## tetragonal Mg2AgIn8 [P4/mmm]
r²SCAN results
imaginary part of the interband dielectric function at 0.5 eV: 147
imaginary part of the interband dielectric function at 0.75 eV: 97
imaginary part of the interband dielectric function at 1 eV: 63
imaginary part of the interband dielectric function at 1.25 eV: 53
imaginary part of the interband dielectric function at 1.5 eV: 38
imaginary part of the interband dielectric function at 2 eV: 16

## rhombohedral Sc4Ni2CuZn [R-3m]
r²SCAN results
imaginary part of the interband dielectric function at 3 eV: 9.5
imaginary part of the interband dielectric function at 5 eV: 6.9

## MgRuB [Cmcm]
r²SCAN results
imaginary part of the interband dielectric function at 3 eV: 9.7
imaginary part of the interband dielectric function at 5 eV: 9.8

## tetragonal LaRh2SnAs [P4/nmm]
r²SCAN results
imaginary part of the interband dielectric function at 3 eV: 9.5
imaginary part of the interband dielectric function at 5 eV: 7.8

## YMg3Zn8 [P3m1]
r²SCAN results
imaginary part of the interband dielectric function at 3 eV: 15
imaginary part of the interband dielectric function at 5 eV: 3.2

## tetragonal ScMg2ZrCu2Au2 [P-4m2]
r²SCAN results
imaginary part of the interband dielectric function at 0.5 eV: 72
imaginary part of the interband dielectric function at 0.75 eV: 47
imaginary part of the interband dielectric function at 1 eV: 27
imaginary part of the interband dielectric function at 1.25 eV: 20
imaginary part of the interband dielectric function at 1.5 eV: 14
imaginary part of the interband dielectric function at 2 eV: 11

## tetragonal Ba2AgAu3Al4 [P-4m2]
r²SCAN results
imaginary part of the interband dielectric function at 3 eV: 6.6
imaginary part of the interband dielectric function at 5 eV: 6.1

## LaRhSn [P-62m]
r²SCAN results
imaginary part of the interband dielectric function at 0.5 eV: 39
imaginary part of the interband dielectric function at 0.75 eV: 22
imaginary part of the interband dielectric function at 1 eV: 17
imaginary part of the interband dielectric function at 1.25 eV: 19
imaginary part of the interband dielectric function at 1.5 eV: 20
imaginary part of the interband dielectric function at 2 eV: 21